| crystal | space group | case | functional | remark | result |
|---|---|---|---|---|---|
| CuTe2 (210) surface | Pa-3 | terminated by a half layer of Cu over 2 Te | DFT-r2SCAN | - | tensile surface stress averaged over directions 0.9 N/m |
| AgCuHgGeS4 | I-4 | V on Cu's site | r2SCAN with HSE06 band edges | further charges may be stable | emission width at 300 K (hole capture at charge +1) 0.32 eV |
| CaY2ZrO6 | R3 | Zr-site vacancy (V_Zr) | r2SCAN with HSE06 band edges | - | emission width at 300 K (electron capture at charge -3) 0.65 eV |
| brannerite-type MnV2O6 | C2/m | (010) surface, ending in MnV2O6 over MnV2O6, from the bulk band edges | DFT-HSE06 | - | ionization potential 6.56 eV |